Simulation summary

With PBEsol on HSE06 geometries, we obtain for Mg on Ti's site in rutile TiO2 (space group P42/mnm) (charge -1, spin 1/2, about Cs symmetry, nucleus: Ti with 6 O at 1.84 to 2.08 Å, 2.08 Å from the atom with the most spin) (remark: this charge is never the stable one) an isotropic part of the ⁴⁷Ti hyperfine tensor of 2.26 MHz, an axial component of the ⁴⁷Ti hyperfine tensor, (A∥ − a_iso)/2 of -0.12 MHz, a ⁴⁷Ti quadrupolar coupling constant of -20.7 MHz and a site spin magnetisation (Voronoi-cell integration) of -0.018 electrons.